compound; symmetry; case; theory; remark; result
ordered Mg0.125Cd0.875O; P3m1; magnesium vacancy defect; r2SCAN with HSE06 band edges; further charges may be stable; "ε(3+/2+) − Ev 0.06 eV; Ec − ε(3+/2+) 1.40 eV; ε(2+/0) − Ev 0.76 eV; Ec − ε(2+/0) 0.70 eV; ε(-/2-) − Ev 1.12 eV; Ec − ε(-/2-) 0.34 eV"
BaGaAlTe4(100); P4/nbm; terminated by 2 Te, with BaGaAl beneath, from the bulk band edges; HSE06 hybrid DFT; -; valence band maximum below the vacuum level 5.81 eV